First-principles data

compound, space group, method, "⟨dNN⟩ (Y site, 6-fold coordination) [Å]"
yttrium tantalum niobium oxide (Y4Ta3NbO16), C2, r2SCAN, 2.323